Calculated properties

interstitial hydrogen in amorphous indium zinc oxide (In:Zn = 1:1), hydroxyl on Zn and In (O–metal distances 1.98 and 2.24 Å in that order), charge -1, closest O to H outside the hydroxyl at 1.58 Å | r2SCAN (remark: a learned potential made the glass; this method's wavenumbers just missed their lab check) | O-H stretching frequency in the harmonic approximation: 2993 cm^-1 | R_O-H: 0.999 angstrom | Bader atomic charge of H: 0.60 e
H at an interstitial site in amorphous In-Ga-Zn oxide (In:Ga:Zn = 1:4:1 at. ratio), hydroxyl on Ga and Zn (O–metal distances 1.86 and 1.99 Å in that order), charge -1, closest O to H outside the hydroxyl at 1.87 Å | r2SCAN (remark: a learned potential made the glass; this method's wavenumbers just missed their lab check) | O-H stretching frequency in the harmonic approximation: 3348 cm^-1 | R_O-H: 0.984 angstrom | Bader atomic charge of H: 0.63 e
interstitial H in a-InGaZnO4 at a reduced density of 4.75 g/cm³, q = -1, H attached to an O that binds Zn at 2.00 Å, In at 2.20 Å and In at 2.36 Å, with the second-nearest O 2.39 Å from H | r2SCAN (remark: a learned potential made the glass; this method's wavenumbers just missed their lab check) | O-H stretching frequency in the harmonic approximation: 3745 cm^-1 | R_O-H: 0.966 angstrom | Bader atomic charge of H: 0.56 e
interstitial H in amorphous In-Zn oxide (In:Zn = 1:3), charge +1, as a hydroxyl whose O is bonded to Zn at 1.91 Å, In at 2.16 Å, In at 2.17 Å, with the next O 1.34 Å from H | r2SCAN (remark: a learned potential made the glass; this method's wavenumbers just missed their lab check) | O-H stretching frequency in the harmonic approximation: 1782 cm^-1 | R_O-H: 1.073 angstrom | Bader atomic charge of H: 0.62 e
interstitial H in amorphous In-Ga-Zn oxide (In:Ga:Zn = 2:1:3), charge -1, as a hydroxyl whose O is bonded to Zn at 1.97 Å, Ga at 2.18 Å, In at 2.26 Å, with the next O 1.6 Å from H | r2SCAN (remark: a learned potential made the glass; this method's wavenumbers just missed their lab check) | O-H stretching frequency in the harmonic approximation: 2810 cm^-1 | R_O-H: 1.009 angstrom | Bader atomic charge of H: 0.61 e
H at an interstitial site in amorphous In-Ga-Zn oxide (In:Ga:Zn = 2:1:1 at. ratio), q = -1, H attached to an O that binds Ga at 2.02 Å, In at 2.19 Å and In at 2.29 Å, with the second-nearest O 1.45 Å from H | r2SCAN (remark: a learned potential made the glass; this method's wavenumbers just missed their lab check) | O-H stretching frequency in the harmonic approximation: 2242 cm^-1 | R_O-H: 1.043 angstrom | Bader atomic charge of H: 0.63 e
H at an interstitial site in amorphous In-Ga-Zn oxide (In:Ga:Zn = 5:1:6 at. ratio), q = -1, hydroxyl, d(O–Ga) = 2.06 Å, d(O–Zn) = 2.30 Å, d(O–In) = 2.35 Å, d(H···O) = 2.49 Å to the next O | r2SCAN (remark: a learned potential made the glass; this method's wavenumbers just missed their lab check) | O-H stretching frequency in the harmonic approximation: 3669 cm^-1 | R_O-H: 0.970 angstrom | Bader atomic charge of H: 0.57 e
interstitial hydrogen in amorphous indium gallium oxide (In:Ga = 1:1), q = -1, H attached to an O that binds Ga at 2.06 Å, In at 2.24 Å and In at 2.30 Å, with the second-nearest O 2.13 Å from H | r2SCAN (remark: a learned potential made the glass; this method's wavenumbers just missed their lab check) | O-H stretching frequency in the harmonic approximation: 3522 cm^-1 | R_O-H: 0.977 angstrom | Bader atomic charge of H: 0.60 e
H at an interstitial site in amorphous In-Ga-Zn oxide (In:Ga:Zn = 1:1:4 at. ratio), q = +1, H attached to an O that binds Ga at 1.92 Å, Zn at 2.09 Å and Zn at 2.14 Å, with the second-nearest O 1.72 Å from H | r2SCAN (remark: a learned potential made the glass; this method's wavenumbers just missed their lab check) | O-H stretching frequency in the harmonic approximation: 2987 cm^-1 | R_O-H: 1.004 angstrom | Bader atomic charge of H: 0.63 e
H at an interstitial site in amorphous In-Ga-Zn oxide (In:Ga:Zn = 1:2:1 at. ratio), in charge state +1, bonded as H–O(In)2 with O–In distances 2.21, 2.25 Å, next O 1.9 Å from H | r2SCAN (remark: a learned potential made the glass; this method's wavenumbers just missed their lab check) | O-H stretching frequency in the harmonic approximation: 3477 cm^-1 | R_O-H: 0.977 angstrom | Bader atomic charge of H: 0.58 e
hydrogen interstitial in a-Ga2O3, in charge state +1, bonded as H–O(Ga)2 with O–Ga distances 1.90, 2.01 Å, next O 2.17 Å from H | r2SCAN (remark: a learned potential made the glass; this method's wavenumbers just missed their lab check) | O-H stretching frequency in the harmonic approximation: 3671 cm^-1 | R_O-H: 0.969 angstrom | Bader atomic charge of H: 0.59 e
H at an interstitial site in amorphous In-Ga-Zn oxide (In:Ga:Zn = 5:1:3 at. ratio), q = +1, H attached to an O that binds Zn at 2.01 Å, In at 2.17 Å and In at 2.30 Å, with the second-nearest O 1.57 Å from H | r2SCAN (remark: a learned potential made the glass; this method's wavenumbers just missed their lab check) | O-H stretching frequency in the harmonic approximation: 2973 cm^-1 | R_O-H: 1.002 angstrom | Bader atomic charge of H: 0.61 e
H at an interstitial site in amorphous In-Ga-Zn oxide (In:Ga:Zn = 3:2:1 at. ratio), q = -1, H attached to an O that binds Ga at 2.04 Å, In at 2.23 Å and In at 2.32 Å, with the second-nearest O 2.55 Å from H | r2SCAN (remark: a learned potential made the glass; this method's wavenumbers just missed their lab check) | O-H stretching frequency in the harmonic approximation: 3689 cm^-1 | R_O-H: 0.969 angstrom | Bader atomic charge of H: 0.57 e
interstitial H in amorphous In-Ga-Zn oxide (In:Ga:Zn = 4:1:1), charge +1, as a hydroxyl whose O is bonded to In at 2.22 Å, In at 2.28 Å, In at 2.30 Å, with the next O 1.66 Å from H | r2SCAN (remark: a learned potential made the glass; this method's wavenumbers just missed their lab check) | O-H stretching frequency in the harmonic approximation: 2898 cm^-1 | R_O-H: 1.007 angstrom | Bader atomic charge of H: 0.63 e
interstitial H in amorphous Ga-Zn oxide (Ga:Zn = 2:1), charge +1, as a hydroxyl whose O is bonded to Ga at 1.94 Å, Zn at 2.11 Å, Zn at 2.14 Å, with the next O 2.15 Å from H | r2SCAN (remark: a learned potential made the glass; this method's wavenumbers just missed their lab check) | O-H stretching frequency in the harmonic approximation: 3608 cm^-1 | R_O-H: 0.974 angstrom | Bader atomic charge of H: 0.61 e
interstitial H in amorphous In-Ga-Zn oxide (In:Ga:Zn = 2:1:2), charge -1, as a hydroxyl whose O is bonded to Zn at 2.01 Å, In at 2.25 Å, with the next O 1.81 Å from H | r2SCAN (remark: a learned potential made the glass; this method's wavenumbers just missed their lab check) | O-H stretching frequency in the harmonic approximation: 3396 cm^-1 | R_O-H: 0.981 angstrom | Bader atomic charge of H: 0.59 e
H at an interstitial site in amorphous In-Ga-Zn oxide (In:Ga:Zn = 3:1:1 at. ratio), q = +1, H attached to an O that binds Zn at 1.98 Å, In at 2.12 Å and In at 2.58 Å, with the second-nearest O 1.74 Å from H | r2SCAN (remark: a learned potential made the glass; this method's wavenumbers just missed their lab check) | O-H stretching frequency in the harmonic approximation: 3168 cm^-1 | R_O-H: 0.992 angstrom | Bader atomic charge of H: 0.61 e
interstitial hydrogen in amorphous indium silicon oxide (In:Si = 5:1), charge -1 (hydroxyl), O–In bond lengths 2.16, 2.19 and 2.29 Å, H to next O 1.54 Å | r2SCAN (remark: a learned potential made the glass; this method's wavenumbers just missed their lab check) | O-H stretching frequency in the harmonic approximation: 2637 cm^-1 | R_O-H: 1.021 angstrom | Bader atomic charge of H: 0.62 e